Relaxed structures from a DFT study of Si on C's site near the interface of nitrided SiO2 on 4H-SiC(11-20)

They can include metastable forms and reference structures, such as a clean host or a free molecule. Learned potentials proposed many of the starting structures, and made any amorphous part.

A periodic cell (C67H4N12O60Si108), relaxed in r2SCAN:
251
Lattice="10.6618 0 0 0 10.0772 0 0.2082 1.0451 27.3764" pbc="T T T"
C 2.72 2.135 0.527
Si 2.628 0.177 0.561
Si 0.943 2.884 0.608
Si 8.011 0.403 0.708
Si 4.588 5.289 0.734
Si 9.944 5.389 0.658
Si 0.921 7.847 0.732
Si 6.197 7.817 0.673
C 6.3 9.692 0.677
Si 6.266 2.855 0.764
N 0.869 4.646 0.825
N 4.617 7.043 0.821
N 0.998 9.611 0.819
N 7.851 2.153 0.891
N 6.21 4.607 0.875
N 9.997 7.142 0.864
Si 0.068 0.244 2.142
C 0.036 2.132 2.107
C 8.93 4.67 2.103
C 7.193 7.174 2.122
Si 3.644 7.754 2.121
Si 8.965 7.802 2.146
C 3.616 9.664 2.085
C 8.957 9.703 2.135
Si 5.374 0.265 2.177
C 5.347 2.15 2.228
Si 3.581 2.753 2.166
Si 8.909 2.781 2.156
C 3.583 4.648 2.181
Si 1.817 5.276 2.171
Si 7.16 5.288 2.177
C 1.87 7.158 2.173
Si 2.705 0.248 3.654
Si 8.075 0.25 3.72
C 2.682 2.123 3.675
C 8.069 2.155 3.739
Si 0.917 2.76 3.694
C 0.933 4.648 3.72
C 6.285 4.669 3.746
Si 4.487 5.27 3.734
Si 9.822 5.287 3.702
C 4.51 7.177 3.665
C 9.827 7.185 3.698
Si 0.929 7.796 3.697
Si 6.3 7.799 3.708
C 0.935 9.69 3.708
C 6.29 9.689 3.71
Si 6.273 2.77 3.75
Si 3.501 7.888 5.064
Si 3.59 2.708 5.236
C 3.585 4.573 5.237
C 1.779 7.171 5.228
C 7.243 7.178 5.228
Si 8.994 7.801 5.249
C 3.595 9.752 5.206
Si 0.077 0.243 5.265
Si 5.406 0.239 5.253
C 0.068 2.138 5.261
C 5.391 2.128 5.276
Si 8.958 2.768 5.276
C 8.954 4.655 5.26
Si 1.826 5.267 5.261
Si 7.176 5.278 5.282
C 8.965 9.692 5.262
Si 8.105 0.27 6.815
C 2.724 2.126 6.816
C 8.096 2.141 6.824
Si 6.308 2.719 6.82
Si 0.953 2.76 6.813
C 6.322 4.583 6.822
C 0.953 4.653 6.819
Si 4.496 5.014 6.819
Si 9.84 5.284 6.813
Si 4.502 7.179 6.827
C 9.846 7.178 6.817
Si 0.959 7.796 6.817
Si 6.528 7.889 6.806
C 0.955 9.684 6.822
C 6.332 9.752 6.808
Si 2.723 10.316 6.81
C 0.072 2.137 8.365
C 5.391 2.13 8.36
Si 3.596 2.716 8.394
Si 8.958 2.764 8.373
C 3.589 4.58 8.403
C 8.955 4.651 8.363
Si 1.831 5.272 8.373
Si 7.177 5.276 8.359
C 1.779 7.173 8.404
C 7.24 7.175 8.385
Si 8.992 7.798 8.384
C 8.965 9.689 8.366
C 3.591 9.754 8.407
Si 0.076 10.32 8.379
Si 5.4 10.319 8.36
Si 3.498 7.889 8.588
C 8.051 2.139 9.913
Si 0.933 2.76 9.922
Si 6.27 2.766 9.895
C 0.938 4.645 9.914
C 6.276 4.66 9.901
Si 4.493 5.275 9.914
Si 9.826 5.277 9.915
C 9.837 7.171 9.932
Si 0.93 7.795 9.939
Si 6.291 7.8 9.9
C 0.945 9.687 9.944
C 6.284 9.686 9.89
Si 8.064 10.32 9.906
C 2.703 2.139 9.955
C 4.507 7.178 9.999
Si 2.711 10.344 9.956
C 5.385 2.152 11.432
Si 1.834 5.269 11.449
Si 7.149 5.29 11.449
C 1.851 7.177 11.449
C 7.17 7.185 11.44
Si 5.4 10.325 11.427
C 10.701 2.132 11.458
Si 8.919 2.749 11.474
Si 3.593 2.771 11.482
C 8.922 4.643 11.459
C 3.62 4.66 11.46
Si 3.633 7.8 11.523
Si 8.955 7.802 11.452
C 3.612 9.699 11.488
C 8.937 9.694 11.457
Si 10.714 10.313 11.494
Si 0.889 2.725 13.028
Si 6.25 2.774 12.992
C 0.929 4.628 12.994
C 6.265 4.663 13.03
Si 4.48 5.294 13.025
Si 9.842 5.285 12.973
C 9.884 7.173 12.981
Si 0.991 7.791 13.002
Si 6.315 7.8 13.003
C 6.291 9.695 12.969
Si 2.704 10.342 13.034
Si 8.067 10.301 13.026
C 2.664 2.148 13.063
C 8.018 2.129 13.053
C 4.552 7.175 13.076
C 0.949 9.68 13.096
N 10.571 2.007 14.341
N 5.224 2.145 14.269
N 3.489 4.627 14.336
N 2.008 7.11 14.272
N 7.323 7.141 14.299
Si 1.879 5.372 14.432
N 9.006 9.582 14.364
Si 5.345 10.459 14.389
Si 3.643 2.875 14.489
Si 7.24 5.381 14.479
Si 3.582 7.826 14.527
Si 8.934 7.819 14.46
C 3.646 9.693 14.513
Si 8.987 2.767 14.551
C 8.995 4.669 14.559
Si 10.595 10.332 14.577
H 3.143 10.058 15.419
O 6.346 10.113 15.598
O 0.914 5.149 15.748
H 8.404 2.272 15.817
O 6.457 4.928 15.819
O 9.641 7.109 15.771
Si 9.975 5.497 15.932
O 3.153 2.518 16.018
O 4.166 7.326 15.956
O 0.442 9.891 16.089
O 4.16 4.685 17.148
Si 5.744 5.048 17.245
Si 6.406 10.015 17.179
Si 3.342 3.322 17.432
O 9.533 5.041 17.421
Si 4.65 7.595 17.47
O 7.794 9.34 17.588
O 5.157 9.117 17.66
Si 0.537 9.967 17.72
O 6.423 1.413 17.788
O 5.854 6.562 17.787
O 0.393 1.441 18.123
O 1.904 3.581 18.09
O 6.416 3.997 18.264
O 1.964 9.425 18.256
O 4.228 2.503 18.525
O 3.447 7.333 18.515
O 10.092 9.139 18.584
Si 5.837 2.564 18.728
Si 0.951 2.655 19.014
Si 9.877 5.014 18.999
Si 8.536 9.274 19.015
O 0.431 6.048 19.314
Si 2.744 8.519 19.355
O 10.333 3.532 19.46
O 7.891 8.011 19.787
O 8.62 5.478 19.92
O 8.271 10.578 19.951
O 3.925 9.355 20.068
O 6.314 2.326 20.237
O 1.835 2.131 20.258
O 1.776 7.925 20.509
Si 0.658 6.792 20.741
Si 8.431 6.858 20.77
Si 7.214 1.197 20.97
O 9.896 7.4 21.235
Si 4.561 9.786 21.484
O 6.148 10.143 21.462
Si 2.355 1.829 21.741
O 3.753 1.044 21.88
O 1.044 5.71 21.889
O 7.456 6.627 22.027
O 8.068 1.951 22.125
O 1.168 0.973 22.45
O 4.303 8.568 22.516
O 2.633 3.177 22.599
O 9.699 4.103 22.631
O 7.014 4.213 22.924
Si 8.339 3.274 23.029
Si 0.192 5.148 23.152
Si 6.838 5.788 23.282
O 5.301 6.294 23.545
Si 4.94 7.872 23.824
O 10.178 6.356 23.954
O 6.39 8.529 24.037
Si 1.024 10.841 24.046
Si 2.321 3.391 24.173
O 1.216 4.55 24.241
O 10.139 10.718 24.423
O 1.917 9.584 24.485
O 8.596 2.795 24.563
O 7.686 5.981 24.657
O 1.652 2.057 24.796
O 8.894 8.259 25.004
O 7.565 10.527 24.982
O 3.62 3.731 25.054
Si 9.096 6.659 25.093
O 4.005 8.213 25.113
Si 8.899 1.335 25.177
Si 7.441 8.937 25.164
Si 2.848 9.169 25.738
Si 4.048 3.988 26.587
O 9.53 6.124 26.558
O 6.939 8.402 26.597
O 3.387 10.491 26.58
O 9.169 1.313 26.763
O 5.599 3.47 26.811
H 0.403 3.615 26.753
O 4.117 5.617 26.804
O 1.872 8.372 26.754
H 5.969 11.09 27.165

A periodic cell (C67H4N12O60Si108, charge +1, net moment 1 μB), relaxed in r2SCAN:
251
Lattice="10.6618 0 0 0 10.0772 0 0.2082 1.0451 27.3764" pbc="T T T"
Si 2.633 0.18 0.548
C 2.726 2.136 0.523
Si 0.949 2.885 0.598
Si 9.949 5.389 0.649
Si 8.02 0.406 0.696
Si 4.595 5.288 0.726
Si 0.929 7.849 0.725
Si 6.209 7.82 0.661
C 6.308 9.694 0.671
Si 6.273 2.857 0.753
N 0.874 4.647 0.825
N 4.629 7.042 0.823
N 1.006 9.612 0.821
N 7.856 2.154 0.891
N 6.216 4.609 0.873
N 10.008 7.142 0.869
Si 0.073 0.247 2.135
C 0.042 2.133 2.105
Si 8.914 2.783 2.15
C 8.936 4.673 2.103
C 7.206 7.176 2.118
Si 3.65 7.758 2.104
Si 8.978 7.806 2.139
C 3.622 9.665 2.082
C 8.964 9.705 2.134
Si 5.381 0.27 2.163
C 5.351 2.153 2.223
Si 3.585 2.752 2.156
C 3.586 4.648 2.178
Si 1.821 5.276 2.166
Si 7.167 5.289 2.169
C 1.878 7.159 2.177
Si 2.709 0.249 3.643
Si 8.081 0.256 3.711
C 2.686 2.122 3.674
C 8.072 2.159 3.736
Si 0.917 2.759 3.69
Si 6.276 2.772 3.741
C 0.936 4.65 3.721
C 6.287 4.672 3.742
Si 4.49 5.264 3.725
Si 9.823 5.283 3.699
C 4.524 7.176 3.657
C 9.838 7.184 3.709
Si 0.947 7.801 3.695
Si 6.311 7.807 3.685
C 0.941 9.69 3.711
C 6.295 9.694 3.703
Si 3.53 7.906 5.023
Si 5.412 0.253 5.239
Si 3.589 2.704 5.232
C 3.584 4.571 5.232
C 7.227 7.18 5.227
C 3.605 9.751 5.212
Si 0.08 0.248 5.264
C 0.067 2.141 5.26
C 5.391 2.134 5.271
Si 8.956 2.771 5.272
C 8.95 4.659 5.26
Si 1.826 5.258 5.262
Si 7.171 5.275 5.277
C 1.816 7.169 5.251
Si 9.003 7.81 5.251
C 8.963 9.696 5.261
Si 8.11 0.281 6.813
C 2.722 2.127 6.815
C 8.089 2.147 6.823
Si 6.3 2.72 6.819
Si 0.948 2.76 6.814
C 6.314 4.592 6.819
C 0.95 4.654 6.82
Si 4.478 4.995 6.82
Si 9.835 5.283 6.814
Si 4.489 7.164 6.842
C 9.846 7.18 6.816
Si 0.965 7.804 6.824
Si 6.553 7.928 6.785
C 0.954 9.687 6.823
C 6.322 9.758 6.804
Si 2.721 10.32 6.815
C 0.065 2.14 8.364
C 5.387 2.135 8.359
Si 3.589 2.713 8.4
Si 8.951 2.767 8.377
C 3.582 4.578 8.406
C 8.945 4.655 8.361
Si 1.824 5.267 8.379
Si 7.165 5.271 8.362
C 1.789 7.173 8.4
C 7.197 7.177 8.367
Si 8.987 7.808 8.376
C 8.956 9.693 8.364
C 3.59 9.756 8.409
Si 0.074 10.325 8.384
Si 5.396 10.329 8.371
Si 3.505 7.902 8.619
C 8.046 2.143 9.914
Si 0.925 2.761 9.929
Si 6.266 2.768 9.902
C 0.93 4.647 9.915
C 6.269 4.662 9.902
Si 4.486 5.272 9.924
Si 9.816 5.276 9.92
C 9.823 7.171 9.921
Si 0.926 7.8 9.944
Si 6.282 7.808 9.916
C 0.939 9.688 9.944
C 6.279 9.69 9.892
Si 8.06 10.325 9.914
C 2.696 2.14 9.956
C 4.504 7.178 10.01
Si 2.705 10.348 9.967
C 5.379 2.154 11.433
C 1.841 7.178 11.45
C 7.167 7.186 11.439
Si 5.395 10.329 11.437
C 10.697 2.134 11.46
Si 3.587 2.772 11.491
Si 8.914 2.75 11.482
C 8.916 4.645 11.46
C 3.613 4.661 11.463
Si 1.826 5.269 11.457
Si 7.143 5.29 11.457
Si 3.625 7.802 11.538
Si 8.95 7.806 11.459
C 3.607 9.7 11.492
C 8.933 9.696 11.457
Si 10.709 10.315 11.503
Si 0.884 2.727 13.036
Si 6.246 2.776 12.998
C 0.924 4.63 12.997
C 6.26 4.666 13.03
Si 4.475 5.295 13.033
Si 9.836 5.287 12.981
C 9.879 7.175 12.98
Si 0.984 7.794 13.01
Si 6.309 7.803 13.01
C 6.286 9.697 12.971
Si 2.698 10.345 13.045
Si 8.062 10.304 13.034
C 8.013 2.131 13.054
C 2.66 2.15 13.066
C 4.547 7.177 13.079
C 0.943 9.682 13.098
N 10.565 2.008 14.342
N 5.219 2.146 14.269
N 3.483 4.628 14.337
N 2.004 7.111 14.27
N 7.318 7.141 14.297
Si 1.874 5.373 14.44
N 9.003 9.583 14.364
Si 5.341 10.46 14.399
Si 3.639 2.877 14.5
Si 7.235 5.381 14.487
Si 3.578 7.828 14.537
Si 8.928 7.822 14.466
C 3.642 9.694 14.519
Si 8.982 2.77 14.559
C 8.991 4.671 14.562
Si 10.591 10.333 14.587
H 3.14 10.058 15.426
O 6.349 10.113 15.598
O 0.908 5.15 15.749
H 8.396 2.27 15.82
O 6.448 4.925 15.818
O 9.639 7.11 15.768
Si 9.97 5.498 15.942
O 3.15 2.517 16.022
O 4.166 7.321 15.955
O 0.442 9.885 16.087
O 4.157 4.681 17.147
Si 6.406 10.013 17.183
Si 5.74 5.045 17.252
Si 3.34 3.32 17.441
O 9.524 5.04 17.424
Si 4.648 7.592 17.474
O 7.793 9.336 17.588
O 5.152 9.115 17.651
Si 0.537 9.964 17.724
O 6.419 1.412 17.785
O 5.854 6.56 17.785
O 0.389 1.44 18.114
O 1.898 3.579 18.09
O 6.416 3.993 18.264
O 1.966 9.424 18.255
O 4.227 2.502 18.531
O 3.441 7.328 18.51
O 10.092 9.133 18.581
Si 5.837 2.56 18.733
Si 0.944 2.65 19.012
Si 9.87 5.01 19.005
Si 8.537 9.27 19.016
O 0.426 6.042 19.314
Si 2.742 8.514 19.355
O 10.325 3.525 19.457
O 7.891 8.007 19.787
O 8.614 5.473 19.924
O 8.274 10.575 19.95
O 3.93 9.343 20.066
O 6.317 2.322 20.239
O 1.829 2.122 20.252
O 1.772 7.922 20.508
Si 0.657 6.787 20.74
Si 8.43 6.855 20.771
Si 7.217 1.191 20.971
O 9.896 7.393 21.239
Si 4.564 9.78 21.479
O 6.152 10.136 21.461
Si 2.358 1.822 21.732
O 3.756 1.04 21.87
O 1.049 5.705 21.887
O 7.456 6.625 22.031
O 8.07 1.943 22.129
O 1.174 0.965 22.447
O 4.303 8.569 22.52
O 2.634 3.171 22.591
O 9.7 4.099 22.629
O 7.015 4.208 22.928
Si 8.341 3.27 23.026
Si 0.196 5.141 23.147
Si 6.839 5.783 23.281
O 5.304 6.291 23.552
Si 4.946 7.869 23.819
O 10.186 6.348 23.957
O 6.396 8.529 24.035
Si 1.03 10.836 24.04
Si 2.323 3.383 24.162
O 1.216 4.539 24.241
O 10.146 10.712 24.425
O 1.917 9.576 24.489
O 8.601 2.793 24.564
O 7.688 5.978 24.66
O 1.664 2.047 24.796
O 3.622 3.728 25.048
O 8.904 8.255 25.005
O 7.572 10.524 24.996
Si 9.099 6.654 25.084
O 4.019 8.212 25.119
Si 8.908 1.334 25.17
Si 7.451 8.933 25.156
Si 2.858 9.165 25.729
Si 4.054 3.989 26.573
O 9.531 6.124 26.559
O 6.95 8.396 26.595
O 3.395 10.488 26.581
H 0.404 3.616 26.749
O 9.183 1.316 26.763
O 5.604 3.471 26.808
O 4.12 5.616 26.803
O 1.891 8.368 26.763
H 5.98 11.089 27.155

A periodic cell (C67H4N12O60Si108, charge +4), relaxed in r2SCAN:
251
Lattice="10.6618 0 0 0 10.0772 0 0.2082 1.0451 27.3764" pbc="T T T"
Si 2.63 0.19 0.511
C 2.727 2.139 0.514
Si 0.948 2.888 0.576
Si 9.943 5.385 0.631
Si 8.025 0.415 0.671
Si 6.275 2.864 0.733
Si 4.595 5.281 0.723
Si 6.219 7.833 0.651
Si 0.924 7.853 0.699
C 6.308 9.703 0.666
N 0.871 4.647 0.828
N 1.011 9.611 0.829
N 7.853 2.16 0.891
N 6.213 4.615 0.878
N 4.639 7.043 0.883
N 10.012 7.142 0.875
Si 0.062 0.258 2.115
Si 5.383 0.284 2.148
C 0.04 2.139 2.101
Si 3.581 2.75 2.136
Si 8.909 2.788 2.139
C 8.934 4.678 2.105
C 7.205 7.181 2.127
Si 3.621 7.783 2.087
Si 8.977 7.816 2.124
C 3.617 9.672 2.091
C 8.959 9.71 2.133
C 5.349 2.161 2.218
C 3.58 4.651 2.183
Si 1.813 5.271 2.158
Si 7.167 5.293 2.162
C 1.869 7.162 2.191
Si 2.695 0.261 3.619
Si 8.078 0.268 3.698
C 2.683 2.125 3.673
C 8.067 2.166 3.734
Si 0.905 2.759 3.68
Si 6.271 2.778 3.73
C 0.929 4.653 3.723
C 6.282 4.678 3.742
Si 4.483 5.248 3.723
Si 9.811 5.281 3.692
C 4.524 7.169 3.715
C 9.83 7.184 3.72
Si 0.928 7.816 3.676
Si 6.319 7.824 3.677
C 0.936 9.694 3.716
C 6.288 9.702 3.701
Si 3.462 7.95 4.978
Si 5.418 0.268 5.231
Si 3.58 2.702 5.227
C 3.572 4.57 5.231
C 7.207 7.184 5.235
C 3.601 9.755 5.231
Si 0.068 0.262 5.259
C 0.058 2.149 5.259
C 5.384 2.142 5.27
Si 8.945 2.779 5.266
C 8.942 4.667 5.261
Si 1.812 5.249 5.26
Si 7.162 5.277 5.272
C 1.815 7.168 5.275
Si 8.996 7.826 5.253
C 8.952 9.705 5.261
Si 2.701 0.262 6.814
Si 8.112 0.3 6.812
C 2.711 2.135 6.815
C 8.084 2.16 6.824
Si 6.292 2.725 6.816
Si 0.934 2.766 6.812
C 6.308 4.604 6.819
C 0.938 4.662 6.821
Si 4.464 4.977 6.814
Si 9.82 5.287 6.812
Si 4.496 7.152 6.821
C 9.832 7.186 6.817
Si 0.937 7.824 6.824
Si 6.563 7.959 6.791
C 0.94 9.697 6.823
C 6.318 9.774 6.804
C 5.382 2.145 8.36
C 10.72 2.149 8.366
Si 3.583 2.714 8.399
Si 8.941 2.776 8.381
C 3.575 4.583 8.403
C 8.939 4.664 8.363
Si 1.814 5.258 8.377
Si 7.156 5.274 8.364
C 1.801 7.172 8.38
C 7.185 7.182 8.366
Si 8.984 7.825 8.373
C 8.948 9.703 8.365
C 3.59 9.761 8.393
Si 0.064 10.34 8.385
Si 5.405 10.347 8.375
Si 3.46 7.944 8.637
C 8.044 2.152 9.918
Si 0.917 2.764 9.934
Si 6.262 2.775 9.909
C 0.929 4.652 9.916
C 6.267 4.67 9.903
Si 4.482 5.263 9.919
Si 9.808 5.274 9.924
C 4.503 7.178 9.949
C 9.827 7.174 9.909
Si 6.293 7.826 9.921
C 0.938 9.697 9.939
C 6.277 9.7 9.893
Si 8.06 10.339 9.923
C 2.698 2.146 9.955
Si 0.917 7.821 9.968
Si 2.699 10.361 9.985
C 5.382 2.16 11.435
C 1.845 7.177 11.442
C 7.174 7.188 11.433
Si 5.403 10.341 11.45
C 10.701 2.141 11.465
Si 3.589 2.775 11.504
Si 8.913 2.756 11.493
C 3.615 4.667 11.457
C 8.92 4.651 11.463
Si 1.823 5.266 11.464
Si 7.143 5.29 11.465
Si 3.616 7.82 11.548
Si 8.956 7.817 11.475
C 3.608 9.705 11.488
C 8.94 9.701 11.456
Si 10.711 10.329 11.522
Si 6.251 2.781 13.011
C 0.932 4.636 13.001
C 6.268 4.67 13.029
Si 4.483 5.293 13.037
Si 9.836 5.284 12.996
C 4.553 7.179 13.048
C 9.887 7.178 12.977
Si 0.987 7.808 13.038
Si 6.323 7.813 13.021
C 6.293 9.7 12.969
C 8.022 2.136 13.059
C 2.671 2.16 13.071
Si 0.89 2.73 13.053
C 0.95 9.689 13.096
Si 8.064 10.315 13.05
Si 2.706 10.358 13.07
N 10.573 2.011 14.346
N 5.228 2.147 14.269
N 3.493 4.633 14.329
N 2.025 7.113 14.256
N 7.331 7.142 14.29
N 9.021 9.583 14.355
Si 5.361 10.467 14.423
Si 3.652 2.882 14.528
Si 1.888 5.373 14.456
Si 7.24 5.375 14.507
Si 3.595 7.837 14.55
Si 8.931 7.825 14.499
C 3.657 9.7 14.524
Si 8.99 2.776 14.581
C 9.001 4.675 14.569
Si 10.608 10.343 14.623
H 3.167 10.051 15.445
O 6.391 10.104 15.587
O 0.918 5.16 15.749
H 8.397 2.258 15.83
O 6.442 4.918 15.816
O 9.66 7.112 15.77
O 4.209 7.3 15.927
O 3.151 2.515 16.026
Si 9.981 5.496 15.972
O 0.461 9.866 16.089
O 4.161 4.669 17.135
Si 6.423 10.006 17.191
Si 5.743 5.032 17.269
O 9.517 5.031 17.429
Si 3.34 3.315 17.467
Si 4.66 7.582 17.471
O 5.152 9.111 17.607
O 7.805 9.323 17.586
Si 0.55 9.954 17.749
O 6.415 1.413 17.761
O 5.867 6.553 17.776
O 0.387 1.435 18.087
O 1.889 3.571 18.083
O 6.426 3.978 18.263
O 1.984 9.425 18.26
O 4.233 2.494 18.539
O 3.43 7.315 18.466
O 10.1 9.113 18.575
Si 5.845 2.546 18.743
Si 0.933 2.638 19.009
Si 9.86 4.993 19.025
Si 8.546 9.253 19.026
O 0.42 6.021 19.315
O 10.308 3.502 19.449
Si 2.753 8.491 19.353
O 7.892 7.99 19.783
O 8.6 5.457 19.928
O 8.283 10.562 19.946
O 3.967 9.286 20.055
O 1.819 2.1 20.238
O 6.33 2.297 20.24
O 1.778 7.899 20.496
Si 0.659 6.771 20.741
Si 8.428 6.842 20.777
Si 7.227 1.167 20.978
O 9.897 7.375 21.239
Si 4.577 9.757 21.47
O 6.164 10.11 21.464
Si 2.363 1.8 21.712
O 3.76 1.019 21.83
O 1.053 5.689 21.889
O 7.456 6.616 22.039
O 8.075 1.919 22.141
O 1.184 0.944 22.442
O 4.296 8.568 22.535
O 2.639 3.148 22.576
O 9.692 4.093 22.627
O 7.009 4.188 22.935
Si 8.339 3.256 23.022
Si 0.195 5.125 23.14
Si 6.836 5.763 23.277
O 5.304 6.277 23.564
Si 4.955 7.856 23.813
O 10.199 6.334 23.968
O 6.403 8.522 24.035
Si 1.038 10.819 24.029
Si 2.32 3.363 24.138
O 1.205 4.506 24.24
O 10.158 10.692 24.436
O 1.911 9.551 24.499
O 8.607 2.784 24.567
O 7.682 5.964 24.665
O 1.69 2.02 24.798
O 3.617 3.729 25.035
O 8.908 8.239 25.042
O 7.58 10.512 25.042
Si 9.095 6.635 25.07
O 4.045 8.199 25.14
Si 8.919 1.326 25.16
Si 7.455 8.919 25.152
Si 2.873 9.148 25.709
Si 4.056 3.997 26.54
O 9.518 6.109 26.566
O 6.927 8.381 26.599
O 3.408 10.47 26.591
H 0.394 3.613 26.736
O 9.207 1.324 26.767
O 5.602 3.477 26.803
O 4.112 5.622 26.811
O 1.924 8.356 26.783
H 5.989 11.087 27.14
